Computed values

[rev-vdW-DF2//r2SCAN+rVV10] Si(100)-(2×1) slab fully F-capped at the dimers, one F per dimer atom, etch step F2(g) → F (on a further Si) + F (on its neighbour Si and a further Si), with the surface's Si-Si parted (the first reaction of F2 near the Ge-Si back bond of (*Si)2GeF2; once the site has reacted with 1 F2; Ge in place of the reacting Si atom), surface unit cell of 1.18 nm² (remark: not checked against measurements): E_ads before reaction (negative = bound) = -0.10 eV, energy of reaction, separated reactants to product = -5.38 eV